DFT-LDA run on TaNbAs2 [Pc] finished: mixing energy relative to NbAs and TaAs in the I41md structure = -1.661 meV per atom